Calculated properties

- Ta₃Nb₃Ge₂ [R32, rhombohedral], uniaxial strain ∥ [0001]: -1.5%: DFT-PBEsol cell length a 7.268 Å, c 8.719 Å, calculated density 12.07 g/cm3, mean NN distance 2.625 Å, distance from niobium to the closest atom in its first coordination shell 2.552 Å, maximum distance from Nb to its first-shell neighbors 3.186 Å